First-principles data

At the DFT-HSE06 level, the (100) surface of BaMg2AuSi (space group I4mm) (4.5 Å film) (remark: doubtful) shows an electronic DOS in a window of about ±0.2 eV centered on the Fermi energy of 0.490 states/eV per atom.

At the HISS level, Au substituting for Ir in Zr5Ir3 (space group P63/mcm) (16.7% Au) shows an electronic DOS in a window of about ±0.4 eV centered on the Fermi energy of 0.628 states/eV per atom.